First-principles data

aminated monoclinic HfO2(001) with 3.8 × 10¹⁴ cm⁻² bridging NH2 and 3.8 × 10¹⁴ cm⁻² bridging OH, reaction O-H* + HfCl4 → O-HfCl3* + HCl at a full inhibitor layer of aniline (bound by aniline + NH2* → C6H6N* + NH3; 3.8 per nm²), 1.06 nm² supercell, gas pressure 10 Pa
functional: transition-state theory on HSE06-D3(BJ)//r2SCAN+rVV10
remark: not checked against measurements; from a constrained structure, not a true saddle; the slab has a lower form; the true top may be higher; with estimated vibrations
log10 of the net rate per site in s⁻¹ at 150 °C, for this reaction in the absence of competing ones: -17.1
log10 of the net rate per site in s⁻¹ at 250 °C, for this reaction in the absence of competing ones: -14.0
log10 of the net rate per site in s⁻¹ at 350 °C, for this reaction in the absence of competing ones: -11.8

clean (100)-oriented TiN surface, reaction [C6H6N]* + Co(CO)3(NO) → [C6H6N]Co(CO)2(NO)* + CO at a full inhibitor layer of aniline (bound by aniline → C6H6N* + ½ H2; 4.5 per nm²), 1.78 nm² supercell, gas pressure 10 Pa
functional: transition-state theory on optB88-vdW//r2SCAN+rVV10
remark: not checked against measurements; a higher saddle may lie on the way; no saddle was found; the products lie above the transition state; with estimated vibrations
log10 of the net rate per site in s⁻¹ at 150 °C, for this reaction in the absence of competing ones: -26.1
log10 of the net rate per site in s⁻¹ at 250 °C, for this reaction in the absence of competing ones: -21.5
log10 of the net rate per site in s⁻¹ at 350 °C, for this reaction in the absence of competing ones: -18.3